Computed values

With r2SCAN, we obtain for Ni₂GaP [P2₁/c, No. 14] a CIELAB lightness L* of 78, a colour parameter a* of -1, a CIELAB yellow-blue coordinate b* of 5 and a CIELAB chroma C* of 6.

With r2SCAN, we obtain for SrMg₁₀Zn₂ [Fmmm, No. 69] a CIELAB lightness L* of 92, a colour parameter a* of 0.00, a CIELAB yellow-blue coordinate b* of 0.00 and a CIELAB chroma C* of 0.00.

With r2SCAN, we obtain for Pd₈Pt₂Te [C2/m, No. 12] a CIELAB lightness L* of 86, a colour parameter a* of 0.00, a CIELAB yellow-blue coordinate b* of 4 and a CIELAB chroma C* of 4.

Calculations on ScPtGa₄ [Cmcm, No. 63] with r2SCAN yield a CIELAB lightness L* of 82, a colour parameter a* of 0.00, a CIELAB yellow-blue coordinate b* of 0.00 and a CIELAB chroma C* of 0.00.

With r2SCAN, we obtain for NiPd₄Pt₂ [Cmmm, No. 65] a CIELAB lightness L* of 88, a colour parameter a* of 1, a CIELAB yellow-blue coordinate b* of 4 and a CIELAB chroma C* of 4.

With r2SCAN, we obtain for Mg₆AuZn₂ [P-3m1, No. 164] a CIELAB lightness L* of 93, a colour parameter a* of 2, a CIELAB yellow-blue coordinate b* of 0.00 and a CIELAB chroma C* of 2.

With r2SCAN, we obtain for La2C2Bi [C2/c] a CIELAB lightness L* of 67, a colour parameter a* of -1, a CIELAB yellow-blue coordinate b* of 0.00 and a CIELAB chroma C* of 1.

With r2SCAN, we obtain for TaNi6Sn [P4/mmm] a CIELAB lightness L* of 81, a colour parameter a* of 1, a CIELAB yellow-blue coordinate b* of 5 and a CIELAB chroma C* of 5.